First-principles data

Q: What does HSEsol give for chalcopyrite MgSiAs2?
A: The static dielectric constant ε0 is 10.6.

Task: estimate the r2SCANh result for trigonal La3Ga5SiO14 (#143).
Answer: static dielectric constant ε0 24.5
In the lab, La3Ga5SiO14 (langasite, P321) shows a static permittivity of 49.41 (single crystal, along c).